Simulation summary

When Nb<sub>3</sub>B<sub>2</sub> (space group P4/mbm) is calculated with PBE, the D<sub>calc</sub> is 7.82 g cm⁻³, the E<sub>compound</sub> − E<sub>competing</sub> phases is -20 meV/atom, the cohesive energy (E<sub>coh</sub>) is 7.35 eV per atom and the D(E<sub>F</sub>) is 0.29 per eV per atom. When Nb3B2 (P4/mbm) is measured, the density is 7.99 g/cm³ (D5a, tetragonal, calculated from lattice constants, X-ray).